At the HSE06 hybrid DFT level, interstitial Pt in beta-Si3N4 (space group P63/m) (net spin 1 μB at charge -1 and 0 μB at charge -2) (remark: one charge is never the lowest (negative U); such barriers missed their lab check, and real ones can be far lower) shows a classical electron capture barrier at charge -1 from the configuration coordinate diagram of 0.18 eV and a ΔEb for e⁻ capture (Marcus), initial charge state -1 of 0.20 eV.

At the r2SCAN meta-GGA level, a Cu_i center in monoclinic HfO2 (space group P21/c) (total magnetic moment 0 μB for q = +1 and 1 μB for q = 0) (remark: one charge is never the lowest (negative U); from an extrapolated curve; such barriers missed their lab check, and real ones can be far lower) shows a classical electron capture barrier at charge +1 from the configuration coordinate diagram of 0.08 eV and a ΔEb for e⁻ capture (Marcus), initial charge state +1 of 0.09 eV.

According to r2SCAN meta-GGA, a Ni_Zn center in Se1 Zn1 (total magnetic moment 2 μB for q = 0 and 1 μB for q = -1) (remark: from an extrapolated curve; such barriers missed their lab check, and real ones can be far lower) has a classical thermal barrier for hole capture from the 1D configuration-coordinate model, starting charge state -1 of 2.29 eV.

According to HISS, a vanadium substitutional on Ga in Ga1 In1 O4 Zn1 (space group P2/m) (cation-ordered structure, total magnetic moment 0 μB for q = +2 and 1 μB for q = +1) (remark: from an extrapolated curve; such barriers missed their lab check, and real ones can be far lower) has a classical electron capture barrier at charge +2 from the configuration coordinate diagram of 0.23 eV.